[r2SCAN+rVV10] Au4 Bi5 Ge1 (space group C2/m, monoclinic): ε2^inter(0.5 eV) = 129, ε2^inter(0.75 eV) = 91, ε2^inter(1 eV) = 58, ε2^inter(1.25 eV) = 47, ε2^inter(1.5 eV) = 37, ε2^inter(2 eV) = 21
[r2SCAN meta-GGA] Ba3 Cu2 Ga9 (space group Immm, orthorhombic): ε2^inter(3 eV) = 13, ε2^inter(5 eV) = 6.0
[r2SCAN+rVV10] K1 P2 Sn2 (space group R3̄m, rhombohedral): ε2^inter(3 eV) = 7.8, ε2^inter(5 eV) = 12
[r2SCAN meta-GGA] La2Cu4Ge3Si (space group P-4m2): ε2^inter(3 eV) = 13, ε2^inter(5 eV) = 8.1
[r2SCAN+rVV10] Ba1 Bi1 Pt2 Sn1 (space group P2₁/m, monoclinic): ε2^inter(3 eV) = 9.0, ε2^inter(5 eV) = 7.6
[r2SCAN meta-GGA] Co2Ge (space group P4/nmm): ε2^inter(0.5 eV) = 62, ε2^inter(0.75 eV) = 68, ε2^inter(1 eV) = 43, ε2^inter(1.25 eV) = 31, ε2^inter(1.5 eV) = 25, ε2^inter(2 eV) = 20
[r2SCAN meta-GGA] La4PdN (space group C2/c): ε2^inter(3 eV) = 6.6, ε2^inter(5 eV) = 6.5
[r2SCAN meta-GGA] La1 Pt2 Sc1 Si2 (space group P3̄m1, trigonal): ε2^inter(0.5 eV) = 14, ε2^inter(0.75 eV) = 22, ε2^inter(1 eV) = 20, ε2^inter(1.25 eV) = 20, ε2^inter(1.5 eV) = 18, ε2^inter(2 eV) = 12
[r2SCAN meta-GGA] Ti3Sn (space group Pm-3m): ε2^inter(0.5 eV) = 44, ε2^inter(0.75 eV) = 42, ε2^inter(1 eV) = 42, ε2^inter(1.25 eV) = 29, ε2^inter(1.5 eV) = 20, ε2^inter(2 eV) = 20
[r2SCAN meta-GGA] BaOs4Sb12 (space group Im-3): ε2^inter(0.5 eV) = 22, ε2^inter(0.75 eV) = 7.2, ε2^inter(1 eV) = 6.8, ε2^inter(1.25 eV) = 6.4, ε2^inter(1.5 eV) = 3.0, ε2^inter(2 eV) = 11
[r2SCAN meta-GGA] Cu1 Ir1 La2 Pd1 (space group P4/nmm, tetragonal): ε2^inter(3 eV) = 15, ε2^inter(5 eV) = 7.7
[r2SCAN meta-GGA] Al1 Mg4 Y5 (space group P4/mmm, tetragonal): ε2^inter(0.5 eV) = 41, ε2^inter(0.75 eV) = 23, ε2^inter(1 eV) = 24, ε2^inter(1.25 eV) = 25, ε2^inter(1.5 eV) = 25, ε2^inter(2 eV) = 17
[r2SCAN meta-GGA] C1 La2 Sc2 Si2 (space group I4/mmm, tetragonal): ε2^inter(3 eV) = 10, ε2^inter(5 eV) = 6.8
[r2SCAN meta-GGA] Ag1 In1 Y2 (space group Fm3̄m, cubic): ε2^inter(0.5 eV) = 29, ε2^inter(0.75 eV) = 48, ε2^inter(1 eV) = 19, ε2^inter(1.25 eV) = 22, ε2^inter(1.5 eV) = 22, ε2^inter(2 eV) = 14
[r2SCAN meta-GGA] BaRhSn2 (space group Cmcm): ε2^inter(3 eV) = 11, ε2^inter(5 eV) = 6.8
[r2SCAN+rVV10] As1 Sb2 Te1 (space group R3̄m, rhombohedral): ε2^inter(0.5 eV) = 103, ε2^inter(0.75 eV) = 85, ε2^inter(1 eV) = 59, ε2^inter(1.25 eV) = 33, ε2^inter(1.5 eV) = 20, ε2^inter(2 eV) = 11
[r2SCAN meta-GGA] Ca3Pd4Ga7 (space group C2/m): ε2^inter(0.5 eV) = 96, ε2^inter(0.75 eV) = 69, ε2^inter(1 eV) = 48, ε2^inter(1.25 eV) = 33, ε2^inter(1.5 eV) = 26, ε2^inter(2 eV) = 19
[r2SCAN meta-GGA] B2 Ir7 Y3 (space group R3̄m, rhombohedral): ε2^inter(0.5 eV) = 70, ε2^inter(0.75 eV) = 66, ε2^inter(1 eV) = 54, ε2^inter(1.25 eV) = 39, ε2^inter(1.5 eV) = 36, ε2^inter(2 eV) = 29
[r2SCAN meta-GGA] CsCl-type LaMg: ε2^inter(0.5 eV) = 29, ε2^inter(0.75 eV) = 28, ε2^inter(1 eV) = 34, ε2^inter(1.25 eV) = 36, ε2^inter(1.5 eV) = 29, ε2^inter(2 eV) = 16
[r2SCAN meta-GGA] Pt1 Sc1 Sn1 (space group P6̄2c, hexagonal): ε2^inter(3 eV) = 16, ε2^inter(5 eV) = 9.6
[r2SCAN meta-GGA] Mg3 Sr5 (space group P4/mmm, tetragonal): ε2^inter(3 eV) = 4.1, ε2^inter(5 eV) = 1.3
[r2SCAN meta-GGA] Au1 Pd9 Ta2 (space group P4/mmm, tetragonal): ε2^inter(0.5 eV) = 21, ε2^inter(0.75 eV) = 18, ε2^inter(1 eV) = 37, ε2^inter(1.25 eV) = 37, ε2^inter(1.5 eV) = 36, ε2^inter(2 eV) = 41
[r2SCAN meta-GGA] Be12 Mo1 (space group I4/mmm, tetragonal): ε2^inter(0.5 eV) = 54, ε2^inter(0.75 eV) = 46, ε2^inter(1 eV) = 39, ε2^inter(1.25 eV) = 33, ε2^inter(1.5 eV) = 28, ε2^inter(2 eV) = 13
[r2SCAN meta-GGA] Au2 Ge1 Mg5 (space group Pbam, orthorhombic): ε2^inter(3 eV) = 10, ε2^inter(5 eV) = 3.3
[r2SCAN meta-GGA] HfVRu2 (space group Fm-3m): ε2^inter(3 eV) = 25, ε2^inter(5 eV) = 12
[r2SCAN meta-GGA] Au9 Bi2 La1 (space group R3̄m, rhombohedral): ε2^inter(0.5 eV) = 61, ε2^inter(0.75 eV) = 42, ε2^inter(1 eV) = 47, ε2^inter(1.25 eV) = 30, ε2^inter(1.5 eV) = 27, ε2^inter(2 eV) = 21
[r2SCAN meta-GGA] Ni2 Te1 Y6 (space group Immm, orthorhombic): ε2^inter(3 eV) = 11, ε2^inter(5 eV) = 6.3
[r2SCAN meta-GGA] lanthanum dicarbide (LaC₂) (space group C2/c, monoclinic): ε2^inter(3 eV) = 1.9, ε2^inter(5 eV) = 2.1
[r2SCAN meta-GGA] Ir1 Sc1 Y1 Zn1 (space group F4̄3m, cubic): ε2^inter(3 eV) = 10, ε2^inter(5 eV) = 14
[r2SCAN meta-GGA] B2 Fe2 Zr1 (space group I4/mmm, tetragonal): ε2^inter(3 eV) = 14, ε2^inter(5 eV) = 9.2
[r2SCAN meta-GGA] Cu4 Zn5 (space group I4/mmm, tetragonal): ε2^inter(0.5 eV) = 31, ε2^inter(0.75 eV) = 8.9, ε2^inter(1 eV) = 4.0, ε2^inter(1.25 eV) = 1.7, ε2^inter(1.5 eV) = 1.4, ε2^inter(2 eV) = 13
[r2SCAN meta-GGA] P3 Ti3 V2 (space group P6₃/mcm, hexagonal): ε2^inter(0.5 eV) = 98, ε2^inter(0.75 eV) = 55, ε2^inter(1 eV) = 43, ε2^inter(1.25 eV) = 32, ε2^inter(1.5 eV) = 27, ε2^inter(2 eV) = 23